- oxygen-vacancy–hydrogen complex near the interface of an amorphous HfO<sub>2</sub> film on amorphous In<sub>2</sub>O<sub>3</sub>, at a depth of 0.6 Å in amorphous In<sub>2</sub>O<sub>3</sub> from interface 1: DFT-r2SCAN (remark: one site in one model; a lower structure may be missing; the passivant doesn't stay bonded at the defect; binding against interstitial H probably comes from the glass's unlike sites, not an attraction; includes a wider rearrangement of the stack; not checked against measurements) E<sub>b</sub> (positive if bound) vs. interstitial H 4.9 Å into amorphous In<sub>2</sub>O<sub>3</sub>, E<sub>F</sub> at mid-gap of amorphous In<sub>2</sub>O<sub>3</sub> -0.48 eV